## Sb in the Ag matrix at −1.5 GPa and a temperature of 400 °C
VASP (PBE) results
remark: positive pressure is hydrostatic tension
lattice relaxation volume of the solute: 7.69 Å³
attempt frequency Γ0: 1.93 THz
solute tracer diffusion activation energy: 1.37 eV
log10 impurity diffusivity [cm^2/s]: -12.20